Relaxed structures from a DFT study of the aqueous cleavage of the Ga-O bond of GaCl2(H2O)-OGa(OH)2(H2O) (a cluster model of Ga2O3) by H2O2 (keeping its O-O bond); 3 further explicit waters

They can include metastable forms and fragments. Learned potentials proposed many of the starting structures.

The reactants' complex (2 Cl, 2 Ga, 14 H and 10 O atoms, singlet), relaxed in B3LYP-D4 in a continuum of water:
28
pbc="F F F"
O -3.581 0.549 -1.477
Ga -2.034 0.822 -0.527
O -1.231 2.489 -0.555
O -2.282 0.429 1.266
O -0.697 -0.38 -1.238
Ga -0.467 -2.187 -0.795
O 0.753 -2.18 0.687
Cl -2.369 -3.026 -0.119
Cl 0.488 -3.286 -2.429
O 1.426 1.765 1.242
O 0.514 2.873 1.371
O 0.015 -0.278 2.283
O 3.06 -1.404 -0.178
O 1.698 0.729 -1.238
H -3.445 0.675 -2.427
H -0.873 2.721 -1.425
H -2.991 -0.215 1.415
H -0.916 -0.032 1.976
H 1.7 -1.937 0.39
H 0.486 -1.486 1.382
H 1.632 1.237 -0.388
H -0.133 2.729 0.609
H 0.95 1.018 1.704
H -0.025 -0.414 3.242
H 3.438 -2.016 -0.828
H 2.728 -0.633 -0.699
H 1.963 1.363 -1.92
H 0.194 0.077 -1.322

The products' complex (2 Cl, 2 Ga, 14 H and 10 O atoms, singlet), relaxed in B3LYP-D4 in a continuum of water:
28
pbc="F F F"
O -0.38 1.451 1.27
Ga 1.091 0.26 1.566
O 2.449 1.15 2.394
O 1.79 -0.18 -0.152
O 0.307 -1.219 2.318
Ga -0.679 -2.482 -1.579
O 1.094 -2.453 -1.038
Cl -1.221 -4.468 -2.394
Cl -1.175 -0.88 -3.05
O -1.745 -2.045 -0.101
O -1.349 -2.851 1.04
O 0.048 3.429 -0.462
O -2.596 0.323 0.705
O 1.073 1.413 -2.074
H -0.219 2.216 0.646
H 2.203 1.43 3.289
H 1.535 -1.118 -0.5
H 1.545 0.469 -0.895
H -0.71 -2.241 1.516
H 1.703 -2.774 -1.721
H -3.042 0.748 -0.044
H 0.934 -1.741 2.841
H -0.746 3.931 -0.709
H -1.282 1.022 1.024
H -2.316 -0.577 0.372
H 0.696 4.095 -0.181
H 0.66 2.181 -1.618
H 0.333 0.912 -2.462

An intermediate (2 Cl, 2 Ga, 14 H and 10 O atoms, singlet), relaxed in B3LYP-D4 in a continuum of water:
28
pbc="F F F"
O -2.825 0.042 0.318
Ga -1.16 -0.722 0.263
O -0.585 -0.844 -1.564
O -0.792 -2.392 0.922
O -0.062 0.588 1.077
Ga 0.197 2.355 0.467
O 1.893 -2.56 0.725
Cl 0.408 3.665 2.218
Cl 1.951 2.414 -0.878
O -1.291 2.77 -0.595
O -2.505 2.69 0.203
O -1.493 1.238 -2.792
O 2.042 -0.348 2.289
O 2.006 -0.977 -1.509
H -3.453 -0.356 -0.304
H 2.099 -1.559 -0.715
H -1.102 -2.507 1.833
H -1.448 1.871 -2.025
H 0.906 -2.652 0.82
H 2.271 -3.447 0.819
H 0.43 -0.891 -1.628
H -2.699 1.707 0.209
H -0.901 -0.051 -2.121
H 2.128 -1.223 1.837
H 0.734 0.22 1.586
H 1.892 -0.553 3.224
H 2.267 -0.089 -1.21
H -0.91 1.609 -3.471

The products' complex (2 Cl, 2 Ga, 14 H and 10 O atoms, singlet), relaxed in B3LYP-D4 in a continuum of water:
28
pbc="F F F"
O 0.028 3.272 1.108
Ga -0.309 1.493 0.815
O 1.334 0.53 0.299
O -0.021 -1.651 2.674
O -1.944 0.637 1.023
Ga -0.209 -2.157 -1.586
O 0.696 -1.963 0.032
Cl -1.024 -4.202 -1.77
Cl 1.139 -1.697 -3.306
O -1.556 -0.858 -1.729
O -2.583 -1.173 -0.744
O -0.784 1.634 -1.204
O 1.79 1.355 -2.221
O 0.173 0.978 2.765
H -0.154 3.799 0.316
H 1.661 0.824 -0.593
H 0.127 -1.828 1.712
H -0.932 -1.935 2.849
H -2.37 -0.508 -0.015
H 1.44 -2.582 0.101
H 1.777 0.549 -2.769
H -2.096 0.343 1.932
H 0.024 1.785 -1.741
H 1.166 -0.468 0.214
H 2.533 1.889 -2.544
H -1.106 0.726 -1.487
H 1.068 1.238 3.038
H 0.133 -0.028 2.833

The reactants' complex (2 Cl, 2 Ga, 14 H and 10 O atoms, singlet), relaxed in B3LYP-D4 in a continuum of water:
28
pbc="F F F"
O -2.699 0.459 0.595
Ga -1.172 -0.543 0.411
O -1.016 -0.614 -1.5
O -1.042 -2.291 0.938
O 0.279 0.492 1.044
Ga 0.434 2.368 1.173
O 1.377 -3.087 0.091
Cl -1.17 3.083 2.527
Cl 2.426 2.817 2.017
O -1.527 1.897 -2.094
O -2.786 2.191 -1.453
O 0.239 3.007 -0.549
O 2.498 -0.863 1.177
O 1.217 -1.68 -2.236
H -0.848 2.379 -1.513
H 1.381 -2.256 -1.447
H -1.168 -2.399 1.894
H 0.243 3.976 -0.59
H 0.459 -2.937 0.447
H 1.576 -4.029 0.198
H -0.128 -0.978 -1.844
H -2.797 1.562 -0.672
H -1.172 0.309 -1.87
H 2.226 -1.757 0.855
H 1.153 -0.019 1.123
H 2.796 -0.993 2.09
H 1.948 -1.043 -2.244
H -2.728 0.948 1.432

An intermediate (2 Cl, 2 Ga, 14 H and 10 O atoms, singlet), relaxed in B3LYP-D4 in a continuum of water:
28
pbc="F F F"
O 2.224 1.929 0.613
Ga 1.443 0.642 -0.485
O 2.487 -0.455 -1.525
O 0.075 1.58 -1.319
O 0.603 -0.521 0.788
Ga -0.086 0.146 2.42
O 0.356 2.071 2.363
Cl -1.721 -1.007 3.368
Cl 1.635 -0.305 3.823
O -1.849 1.025 1.26
O -1.618 2.255 0.543
O -0.789 -2.327 -0.554
O 0.903 -2.353 -2.626
O -2.865 -0.575 -0.494
H 3.084 1.652 0.965
H 3.014 0.039 -2.172
H -0.361 1.06 -2.012
H 0.518 -2.004 -3.444
H -0.336 2.536 1.834
H 1.196 2.135 1.768
H -2.275 0.402 0.57
H -0.985 1.988 -0.212
H 0.052 -1.238 0.355
H -0.217 -2.415 -1.368
H -0.897 -3.219 -0.19
H 1.519 -1.642 -2.302
H -2.952 -0.142 -1.358
H -2.158 -1.257 -0.611

An intermediate (2 Cl, 2 Ga, 14 H and 10 O atoms, singlet), relaxed in B3LYP-D4 in a continuum of water:
28
pbc="F F F"
O 0.385 1.395 1.428
Ga -1.279 0.795 0.826
O -2.098 2.132 -0.147
O -2.231 -0.204 2.05
O -0.69 -0.505 -0.424
Ga 1.094 -1.068 -1.07
O 0.458 -0.41 -2.902
Cl 0.306 -3.226 -1.299
Cl 3.246 -1.478 -1.771
O 1.518 -1.572 0.984
O 2.117 -0.617 1.874
O -1.106 1.713 -2.687
O 1.708 0.871 -0.719
O -0.543 -2.298 2.358
H 0.38 2.234 1.912
H 2.672 0.921 -0.622
H -2.489 0.299 2.837
H 0.692 -1.893 1.502
H -0.121 0.414 -2.817
H 1.176 -0.186 -3.517
H -0.296 -2.415 3.288
H 1.488 0.159 1.832
H -1.477 1.886 -1.782
H -1.305 -1.249 -0.517
H -1.198 -1.548 2.348
H -0.647 2.531 -2.934
H 1.304 1.267 0.114
H -3.064 2.054 -0.144
